DFT results

r2SCAN+rVV10 run on Pm-3m TmIn3(111) on a Fm-3m Pd(111) substrate finished: work of separation per unit area = 3.46 J/m², shortest distance across the interface = 2.48 Å, Φ(TmIn3) − Φ(Pd) = -1.20 eV
r2SCAN+rVV10 run on P-42_1c Pd4Se(001) on a P6/mmm HfB2(11-20) substrate finished: work of separation per unit area = 4.62 J/m², shortest distance across the interface = 2.12 Å, Φ(Pd4Se) − Φ(HfB2) = 0.288 eV